Calculations on gaseous Sn(NMe2)(OiPr)3 with PBE0-D3(BJ) yield a dipole moment of 0.91 D, a HOMO energy of -6.31 eV, a calculated HOMO-LUMO gap of 5.61 eV, a zero-point energy of 987.2 kJ/mol, a standard entropy at 298 K of 668 J/(mol K) and a harmonic wavenumber of the strongest infrared band of 995 cm-1.